Calculated properties

## lithium strontium calcium phosphide Li2SrCaP2 (P-3m1)
r2SCAN results
theoretical density: 2.73 g/cm3
E_compound − E_competing phases: 10 meV per atom
energy of cohesion: 3.47 eV atom⁻¹

## intermetallic TbCoGa5 (P4/mmm)
PBE results
theoretical density: 7.67 g/cm3
E_compound − E_competing phases: -6 meV per atom
density of states at the Fermi level: 0.30 per eV per atom

## magnesium zinc titanium oxide MgZnTi2O6 (R3)
r2SCAN results
theoretical density: 4.57 g/cm3
E_compound − E_competing phases: 29 meV per atom
energy of cohesion: 5.88 eV atom⁻¹

## PdVSiO5 (Cmme)
r2SCAN+U results
theoretical density: 4.70 g/cm3
E_compound − E_competing phases: 116 meV per atom

## La2Ti2Ge2O11 (C2/m)
r2SCAN results
theoretical density: 5.85 g/cm3
energy of cohesion: 6.24 eV atom⁻¹

## KNaLaNbO5 (P4/nmm)
r2SCAN results
theoretical density: 4.47 g/cm3
E_compound − E_competing phases: -23 meV per atom
energy of cohesion: 5.87 eV atom⁻¹

## InSbTe2 (R-3m)
PBE results
theoretical density: 6.19 g/cm3
E_compound − E_competing phases: 41 meV per atom
energy of cohesion: 2.64 eV atom⁻¹
density of states at the Fermi level: 0.028 per eV per atom

## iron oxide Fe5O8 (F-43m)
r2SCAN+U results
theoretical density: 4.61 g/cm3
E_compound − E_competing phases: 181 meV per atom
density of states at the Fermi level: 0.45 per eV per atom

## SiH3Br (Cmc21)
r2SCAN+D4 results
theoretical density: 2.10 g/cm3
E_compound − E_competing phases: -8 meV per atom

## copper nickel oxide Cu2NiO4 (Fd-3m)
r2SCAN results
theoretical density: 5.98 g/cm3
E_compound − E_competing phases: 104 meV per atom
energy of cohesion: 4.13 eV atom⁻¹
density of states at the Fermi level: 0.28 per eV per atom

## intermetallic MnCo3 (Fm-3m)
r2SCAN results
theoretical density: 8.36 g/cm3
energy of cohesion: 4.45 eV atom⁻¹
density of states at the Fermi level: 0.65 per eV per atom

## potassium vanadium oxide KV2O3 (Cm)
r2SCAN+U results
theoretical density: 4.49 g/cm3

## MnMoTeO6 (P2_12_12)
r2SCAN+U+rVV10 results
theoretical density: 5.19 g/cm3
E_compound − E_competing phases: 21 meV per atom

## sodium strontium iridium hydride NaSrIrH6 (F-43m)
r2SCAN results
theoretical density: 4.97 g/cm3
E_compound − E_competing phases: -50 meV per atom
energy of cohesion: 3.32 eV atom⁻¹

## intermetallic FeBe4Al (F-43m)
r2SCAN results
theoretical density: 3.63 g/cm3
E_compound − E_competing phases: -48 meV per atom
energy of cohesion: 4.10 eV atom⁻¹
density of states at the Fermi level: 0.26 per eV per atom

## sodium cadmium silicide Na2CdSi (P6_3/mmc)
r2SCAN results
theoretical density: 3.12 g/cm3
energy of cohesion: 1.98 eV atom⁻¹
density of states at the Fermi level: 0.204 per eV per atom

## lithium titanium carbide LiTi2C (P6_3/mmc)
r2SCAN results
theoretical density: 3.09 g/cm3
E_compound − E_competing phases: 137 meV per atom
energy of cohesion: 5.06 eV atom⁻¹
density of states at the Fermi level: 0.33 per eV per atom

## ArCsZnCl3 (P-1)
r2SCAN results
theoretical density: 2.95 g/cm3
E_compound − E_competing phases: 30 meV per atom
energy of cohesion: 2.47 eV atom⁻¹

## magnesium zinc telluride Mg3Zn7Te10 (P-4m2)
PBEsol results
theoretical density: 5.09 g/cm3

## potassium magnesium bismuth phosphide KMg4BiP2 (R-3m)
r2SCAN+rVV10 results
theoretical density: 3.28 g/cm3
energy of cohesion: 2.86 eV atom⁻¹

## niobium oxytrifluoride (I4)
r2SCAN results
theoretical density: 3.92 g/cm3
E_compound − E_competing phases: 27 meV per atom
energy of cohesion: 5.61 eV atom⁻¹

## LiMn4N5 (I4/m)
r2SCAN results
theoretical density: 5.67 g/cm3
E_compound − E_competing phases: -29 meV per atom
energy of cohesion: 4.44 eV atom⁻¹
density of states at the Fermi level: 0.22 per eV per atom

## LiMn2AsO6 (R3)
r2SCAN+U results
theoretical density: 4.81 g/cm3
E_compound − E_competing phases: 24 meV per atom

## barium gallium fluoride Ba2GaF7 (C2/m)
r2SCAN+rVV10 results
theoretical density: 5.09 g/cm3
E_compound − E_competing phases: 34 meV per atom
energy of cohesion: 5.08 eV atom⁻¹

## titanium vanadium boride Ti2VB2 (P4/mbm)
PBE results
theoretical density: 5.01 g/cm3
E_compound − E_competing phases: 57 meV per atom
energy of cohesion: 6.32 eV atom⁻¹
density of states at the Fermi level: 0.90 per eV per atom

## thallium niobium fluoride TlNbF6 (R-3)
r2SCAN+rVV10 results
theoretical density: 5.54 g/cm3
energy of cohesion: 4.92 eV atom⁻¹

## iron zinc carbide Fe7ZnC (I-4m2)
r2SCAN results
theoretical density: 7.60 g/cm3
E_compound − E_competing phases: 70 meV per atom
energy of cohesion: 4.57 eV atom⁻¹
density of states at the Fermi level: 0.44 per eV per atom

## rubidium indium iodide RbIn4I5 (P4/mmm)
r2SCAN+rVV10 results
theoretical density: 5.25 g/cm3
E_compound − E_competing phases: 53 meV per atom
energy of cohesion: 2.55 eV atom⁻¹

## TmPt4Ag (F-43m)
r2SCAN results
theoretical density: 16.71 g/cm3
density of states at the Fermi level: 0.80 per eV per atom

## intermetallic Li2Rh3 (Pnma)
r2SCAN+rVV10 results
theoretical density: 7.92 g/cm3
E_compound − E_competing phases: 147 meV per atom
energy of cohesion: 4.12 eV atom⁻¹
density of states at the Fermi level: 0.96 per eV per atom

## SrSi2O2N2 (Cmc2_1)
PBE results
theoretical density: 3.80 g/cm3
E_compound − E_competing phases: 24 meV per atom
energy of cohesion: 5.95 eV atom⁻¹
measured: SrSi2O2N2 (P1): density = 3.77 g/cm³ (Eu2+-activated phosphor)

## intermetallic YPtGa (Pnma)
r2SCAN results
theoretical density: 10.07 g/cm3
E_compound − E_competing phases: -76 meV per atom
energy of cohesion: 5.42 eV atom⁻¹
density of states at the Fermi level: 0.52 per eV per atom